* MgCoO3 (R-3), (0001) surface, 18.0 Å film: r2SCAN largest local spin magnetic moment μ_spin 0.745 μ_B
* BaH4O2Br2 (C2/c), N substituting for O, 1 in 16: r2SCAN (remark: doubtful: two programs disagree under PBEsol) largest local spin magnetic moment μ_spin 0.303 μ_B
* K2MnCl4Br2 (I4/mmm): vdW-DF-C09 largest local spin magnetic moment μ_spin 2.945 μ_B
* (110) TaMnFeSn surface (F-43m), 12.9 Å film: r2SCAN+rVV10 largest local spin magnetic moment μ_spin 3.743 μ_B
* (11-20) PdNiF6 surface (R-3), 9.8 Å film: PBEsol+U largest local spin magnetic moment μ_spin 1.812 μ_B
* FeAs2O (Pmc21): GAM largest local spin magnetic moment μ_spin 3.295 μ_B
* (001) MoInO4 surface (P21/c), 7.3 Å film: PBEsol (remark: doubtful) largest local spin magnetic moment μ_spin 0.000 μ_B
* VS2N3Br2 (P-1), neutral vacancy on the S sublattice (site 1 of 2), 32-atom cell: rVV10 (remark: doubtful: differences from other cells or methods may come from unequal k-meshes, smearings or other settings) largest local spin magnetic moment μ_spin 1.015 μ_B
* Ti2NbVO8 (Imm2): r2SCAN largest local spin magnetic moment μ_spin 1.551 μ_B, density of electronic states g(E) within roughly 0.4 eV on either side of the Fermi level 0.252 states/eV per atom, spin polarization near the Fermi level 95.00 %
* CsAgRuCl6 (P312): HSE06 (remark: doubtful: the cells may be in different spin or electronic states, so their differences needn't come from the stated change) largest local spin magnetic moment μ_spin 1.468 μ_B
* MgCr3VS8 (R3m): PBEsol largest local spin magnetic moment μ_spin 2.664 μ_B
* InMnF3 (P-1): r2SCAN (remark: not the ground state) largest local spin magnetic moment μ_spin 4.349 μ_B